DFT results

silicon vacancy (V_Si) in the vicinity of the Si(111)-SiO₂ interface, 4.9 Å into Si from interface 1, 4-fold Si-coordinated site
functional: TASK
remark: one site in one model; one charge is only metastable; a nearby site is lower; a lower state of another sort isn't counted; the same calculation in HSE06 missed its lab check
(+2/+1) charge transition level above the Si VBM: -0.45 eV
(+1/0) charge transition level above the Si VBM: -0.24 eV

an O vacancy with added F near the interface of Si4O5N2 on Si(001), 4.7 Å into the amorphous Si4O5N2 from interface 1
functional: HSE06
remark: one site in one model; one charge is only metastable; its depth differs with its charge; this method missed its lab check
(0/-1) charge transition level above the Si VBM: 1.52 eV

interstitial H near the interface of Hf0.5Zr0.5O2/SiO2 on Si(001), 1.3 Å into the amorphous SiO2 from interface 1, the upper (001) face of Si against SiO2, bonded to 1 Si at charge +1, bonded to 1 Si at charge -1
functional: TASK
remark: one site in one model; its rebonding leaves an atom further out short of a bond; not converged with the cell's size; the same calculation in HSE06 missed its lab check
(+1/0) charge transition level above the Si VBM: 0.24 eV

N_Si–H complex near the Si(001)/Si₂N₂O interface, located in Si, interface 1 at a distance of 3.9 Å
functional: HISS
remark: one site in one model; includes a wider rearrangement of the stack; an unsure charge correction; the same calculation in HSE06 missed its lab check
(+1/0) charge transition level above the Si VBM: 1.28 eV

silicon vacancy (V_Si) in the vicinity of the Si(001)-HfSiO₄ interface, site coordinated to 4 Si in the Si layer, 1.8 Å below its upper (001) interface with HfSiO₄ (interface 1)
functional: HISS
remark: one site in one model; the defect moves or rebonds away from this site; includes a wider rearrangement of the stack; the same calculation in HSE06 missed its lab check
(+1/0) charge transition level above the Si VBM: 0.96 eV

near-interface H interstitial in Al₂O₃/Si(001), 0.1 Å into the Si from interface 1, the upper (001) face of Si against Al2O3, bonded to 1 O at charge +1, bonded to 1 Si at charge -1
functional: HISS
remark: one site in one model; the same calculation in HSE06 missed its lab check
(+1/0) charge transition level above the Si VBM: 0.65 eV
(0/-1) charge transition level above the Si VBM: 0.95 eV

V_N + H near the Si₃N₄/Si(001) interface, at a depth of 0.3 Å in amorphous Si₃N₄ from interface 1
functional: HISS
remark: one site in one model; the passivant doesn't stay bonded at the defect; the defect moves or rebonds away from this site; includes a wider rearrangement of the stack; its depth differs with its charge; the same calculation in HSE06 missed its lab check
(+2/0) charge transition level above the Si VBM: 1.07 eV

an O vacancy with added H near the interface of HfO2 on Si(001), 1.1 Å into the amorphous HfO2 from interface 1, the upper (001) face of Si against HfO2
functional: TASK
remark: one site in one model; a metastable level in HSE06; includes a wider rearrangement of the stack; its depth differs with its charge; the same calculation in HSE06 missed its lab check
(0/-1) charge transition level above the Si VBM: 0.46 eV

interstitial H near the interface of ZrO2/SiO2 on Si(001), 2.4 Å into the amorphous ZrO2 from interface 2, the first interface of SiO2 with ZrO2, bonded to 1 O at charge +1, bonded to 2 Zr at charge -1
functional: HSE06
remark: one site in one model; not converged with the cell's size; this method missed its lab check
(+1/-1) charge transition level above the Si VBM: 0.73 eV
thermodynamic transition level (+1/-1), energy below the conduction band minimum of Si: 0.40 eV
(+1/-1) charge transition level above the a-SiO₂ VBM: 4.19 eV
E_CBM(a-SiO₂) − ε(+1/-1): 3.28 eV
(+1/-1) charge transition level above the a-ZrO₂ VBM: 3.86 eV
E_CBM(a-ZrO₂) − ε(+1/-1): 1.21 eV